Calculated properties

Bi4Ag4Se7S (space group R3m, rhombohedral) was studied in PET-OMat-S (machine-learned potential), where its bulk modulus equals 55 GPa.

a (10-10)-oriented wurtzite zinc selenide surface (space group P6_3mc, hexagonal) (film thickness 7.0 Å) was studied in HSE06@PBE, where its calculated band-gap energy equals 2.8 eV. In experiments on bulk ZnSe (wurtzite, P63mc), the band gap is 2.83 eV (300 K).